| compound | space group | system | experiment | functional | remark | result |
|---|---|---|---|---|---|---|
| GaSe | P-1 | - | GaSe (hexagonal, layered): density 5.03 g/cm³ | PBE+D3(BJ) | - | lattice constant a 3.821 Å; lattice constant b 5.055 Å; lattice constant c 5.524 Å; density 5.166 g/cm³; mean distance to the nearest neighbour 2.488 Å; mean distance from Ga to its 4 nearest neighbours 2.500 Å |
| In3P2Sb | I-4m2 | - | - | MACE-MPA-0 (machine-learned potential) | - | energy of formation -0.17 eV/atom |
| diniobium pentoxide(010) surface | Pmmn | 12.9 Å film | Nb2O5 (phase not stated): electron affinity 4.25 eV (from conduction band minimum versus vacuum) | PBEsol | - | electron affinity 4.46 eV |
| rutile iridium(IV) oxide(110) surface | - | 12.8 Å film | - | PBE | - | work function 6.01 eV |
| TiWN(11-20) surface | P3m1 | 7.5 Å film | - | PBEsol | - | density of states within about 0.2 eV of the Fermi level 0.669 states/eV per atom |
| A15 Nb3Pb | - | point defect Sb(Pb), 1 in 8 | - | LAK | - | density of states within about 0.4 eV of the Fermi level 1.011 states/eV per atom |
| Sr2HfNbO6 | P21/c | - | - | PBEsol | - | density of states within about 0.4 eV of the Fermi level 0.241 states/eV per atom; energy of mixing from SrHfO3 and SrNbO3 in the Pnma structure 37.64 meV/atom |
| PtPdGeSi(010) surface | Pmc21 | 6.1 Å film | - | PBEsol | - | surface energy 1.76 J/m2 |
| NaScN2I2 | P4/mbm | point defect S(I), 25% S | - | PBEsol | - | lattice constant a 7.781 Å; lattice constant c 5.290 Å; mean distance from the doped site to its 4 nearest neighbours 2.616 Å; change in volume per atom -5.946 % |
| W2Mo | Cmme | (110) surface, 3.8 Å film | - | PET-MAD-S 1.6 (machine-learned potential) | - | surface energy 3.47 J/m2 |
| ZrNbCN | P4/mmm | - | - | PBE | - | volume 11.8 Å³/atom |
| MgCu2 | I41/amd | - | MgCu2 (Fd-3m): density 5.76 g/cm³ (single crystal, 298 K) | r2SCAN | - | lattice constant a 4.929 Å; lattice constant c 6.937 Å; density 5.967 g/cm³; mean distance to the nearest neighbour 2.598 Å; mean distance from Mg to its 16 nearest neighbours 2.917 Å |
| LiSbF2Br2 | Pmn21 | - | - | LDA | doubtful: it includes the strain energy of another functional's geometry | energy of formation -1.92 eV/atom |
| CoFe(100) surface | Cmmm | 5.6 Å film | - | MACE-MPA-0 (machine-learned potential) | - | surface energy 2.49 J/m2 |
| HfZrTiN3(010) surface | Imm2 | 4.5 Å film | - | PBE | - | surface energy 1.38 J/m2 |
| L12 lanthanum tristannide | - | - | - | PBEsol | - | density of states within about 0.4 eV of the Fermi level 0.558 states/eV per atom |
| La2Pd2Cd(101) surface | P4/mbm | 5.3 Å film | - | r2SCAN+rVV10 | - | work function 2.87 eV |
| Ga3V3N8 | P-6 | point defect C(N) (next to 3 V), 1 in 16 | - | PBEsol | doubtful | density of states within about 0.4 eV of the Fermi level 0.125 states/eV per atom |
| BaCaF4 | R-3m | - | - | PBEsol | - | lattice constant a 4.130 Å; lattice constant c 19.96 Å; density 4.282 g/cm³; mean distance to the nearest neighbour 2.407 Å; mean distance from Ba to its 8 nearest neighbours 2.613 Å |
| elemental ruthenium | - | (0001) thin film, about 11 Å thick | - | optB88-vdW | - | calculated band gap 0.00 eV |
| LiAlS2 | P3m1 | Sn substituting for Al, 1 in 9 | - | PBEsol | - | lattice constant a 3.813 Å; lattice constant c 6.413 Å; mean distance from the doped site to its 4 nearest neighbours 2.614 Å; change in volume per atom 2.460 % |
| ScCu2InO4 | P-3m1 | point defect V(Sc)^{×}, 32-atom cell | - | PBEsol | - | mean outward shift of the defect site's first shell of neighbours 0.224 Å; largest shift of a host atom 0.240 Å |
| GeCrTe3 | - | Ga substituting for Cr in a sheet, 1 in 6 | - | PBEsol | - | calculated widest gap near the Fermi level 0.213 eV; calculated gap between filled and empty levels 0.213 eV |
| Mo2CoS4 | C2/m | (001) surface, 10.8 Å film | - | PBE | - | density of states within about 0.2 eV of the Fermi level 0.761 states/eV per atom |
| LiNiSSe | P3m1 | (11-20) surface, 3.5 Å film | - | PBE | - | density of states within about 0.2 eV of the Fermi level 0.626 states/eV per atom |
| wurtzite zinc monoselenide(10-10) surface | - | 3.5 Å film | ZnSe (F-43m): electron affinity 4.09 eV (approximate value) | HSE06@PBE | - | electron affinity 3.14 eV |
| TiCo6Si3Ge3 | P3m1 | - | - | LDA | doubtful: it includes the strain energy of another functional's geometry | energy of mixing from TiCo6Ge6 and TiCo6Si6 in the P6/mmm structure 14.07 meV/atom |
| CoTiO3 | R-3 | (0001) surface, 9.2 Å film | - | PBEsol | - | surface energy 0.90 J/m2 |
| B1 lead monosulfide | - | point defect V(Pb)^{×}, 32-atom cell, S-rich | - | PBEsol | - | defect formation energy 1.27 eV |
| Y3AlN4(11-20) surface | R-3m | 5.0 Å film | - | PBEsol | - | electron affinity 2.90 eV |
| cadmium dichloride | - | point defect V(Cl)^{×} in a sheet, 36-atom cell | - | HSEsol | - | net spin moment of the cell 1 μB; largest spin moment on one atom 0.071 μB |
| NbVO5(010) surface | Cm | 3.7 Å film | - | r2SCAN | - | electron affinity 4.51 eV |